| crystal | case | theory | Bader charge of one O atom 2.2 Å from the defect center [e] | Bader charge of one O atom 2.3 Å from the defect center [e] | q_Bader(O) averaged over 2 atoms 2.7 Å from the defect center [e] | Bader charge of one La atom 2.9 Å from the defect center [e] | Bader charge of one O atom 3.1 Å from the defect center [e] | Bader charge of one La atom 3.2 Å from the defect center [e] |
|---|---|---|---|---|---|---|---|---|
| A-type lanthana | Ge_La–N_O center, net charge +2, at the O lattice position having 4 La atoms 2.37 to 2.45 Å away | r2SCAN | -0.95 | -1.38 | -1.35 | 2.08 | -1.39 | 2.09 |